Compound; Symmetry; Case; Functional; Remark; Result
(110) Heusler TiCo2Al surface; -; 4.1 Å thin film; PBEsol; -; surface energy 2.34 J/m^2
(110) Ta5Mo4Pt surface; P4/mmm, tetragonal; 9.1 Å thin film; r2SCAN; -; "avg. NN distance r_NN 2.694 Å; film thickness measured between the outermost atomic centers 6.788 Å; minimum nearest-neighbour distance 2.650 Å"
La2Ni4GeP3; P4mm; neutral P-on-Ni antisite (next to 2 Ge and 2 P), 30-atom cell; r2SCAN; -; electronic DOS in a window of about ±0.4 eV centered on the Fermi energy 0.432 states/eV per atom
Ca3CuIn3Si2; P31m, trigonal; neutral Si monovacancy, 27-atom supercell, elemental reference states; MACE-MPA-0 (machine-learned potential); -; ΔE_f 0.49 eV
MgLa2Zn3In4; P-4m2, tetragonal; neutral In monovacancy (site 1 of 3), 30-atom supercell, elemental reference states; PBEsol; -; ΔE_f 1.62 eV
Hf3TaMn4; P4/mmm; Bi substituting for Ta, 1 in 4; PBEsol; doubtful: two programs disagree under PBEsol; substitution energy 2.06 eV
TaVSe5; Pmn2_1, orthorhombic; -; rev-vdW-DF2; -; ΔE_mix vs. Pmmn V2Se5 and Pmmn Ta2Se5 5.417 meV atom⁻¹
Pb8Se3S3Te2; F222, orthorhombic; -; EV93; doubtful; average electron effective mass 0.20 m₀
Pb5S2SeTe2; Imm2; (010) surface, 9.3 Å film; r2SCAN; -; surface energy 0.22 J/m^2
GeClBr; Pmn2_1, orthorhombic; Sb-for-Ge substitution, 1 of 8 replaced; rev-vdW-DF2; doubtful: it relaxed to a cell whose proportions differ from the given one's by over 8%; "total magnetization of the cell 0.332 μ_B; maximum local spin moment 0.076 μ_B"
Cu3In; Immm, orthorhombic; -; HSEsol; -; calculated E_gap 0.00 eV
Sc5RuAl4; P4/mmm; (110) surface, 9.3 Å film; r2SCAN; -; electron work function 3.73 eV